With HSE06, we obtain for the point defect $\mathrm{V_{In}}$ in InP (charge -2, spin 1/2, about C3v symmetry, nucleus: P with 3 In at 2.56 Å, with the most spin) (remark: the isotropic part lacks core polarization) an isotropic hfcc a(³¹P) of 319 MHz and a ³¹P anisotropic hyperfine coupling constant b (A∥ = a + 2b) of 238 MHz.